Simulation summary

* Cs2TeBr6 (space group Fm-3m), on the lattice of Cs2TeI6: r2SCAN meta-GGA Voigt–Reuss–Hill shear modulus 1.19 GPa, modulus of elasticity (Hill average) 2.74 GPa, elastic modulus C11 4.68 GPa, elastic modulus C12 -0.34 GPa, elastic modulus C44 0.68 GPa
* hexagonal Ca3Sb2P (space group P-62m): DFT (PBEsol) enthalpy of formation -1.0 eV per atom
* Ge3Si13 (space group R3m): DFT (PBEsol) enthalpy of formation 0.0 eV per atom
* RbAg3F6 (space group Cmmm): DFT (PBEsol) mean atomic volume 17 Å³/atom
* B3N2As (space group R32), -1.5% biaxial strain in the (0001) plane: HSE06 hybrid DFT calculated lowest direct band-gap energy E_dir 2.416 eV
* Ni4GeS4Se (space group R3m): r2SCAN meta-GGA mass density 5.946 g cm⁻³, average distance from each atom to its closest neighbor 2.401 angstrom, lattice constant a 3.444 angstrom, unit-cell edge length c 41.98 angstrom, mean distance between the nickel site and the 6 closest atoms 2.389 angstrom
* monoclinic Pd5AuAgIn5 (space group Cm), +1% biaxial strain in the (100) plane: OFR2 D(E) averaged from about 0.4 eV below to about 0.4 eV above EF 0.393 states/eV per atom
* monoclinic Ca2Al3Ga5 (space group P2): r2SCAN meta-GGA enthalpy of formation -0.3 eV per atom
* orthorhombic La2Ru3Pd4 (space group Fmmm): DFT (PBEsol) enthalpy of formation -0.3 eV per atom
* trigonal BiNb2Te3 (space group P-3m1), on the lattice of BiSb2Te3: vdW-DF-cx (remark: doubtful: a control may not isolate what it is meant to, or may not be quite as described) D(E) averaged from about 0.4 eV below to about 0.4 eV above EF 0.558 states/eV per atom
* rhombohedral SrNiCuZn (space group R3m): MACE-MPA-0 (machine-learned potential) (remark: without LO-TO splitting) highest phonon wavenumber at q = 0 (without LO–TO splitting) 214 cm-1
* rhombohedral BaHfS3 (space group R-3): MACE-MPA-0 (machine-learned potential) mean atomic volume 27 Å³/atom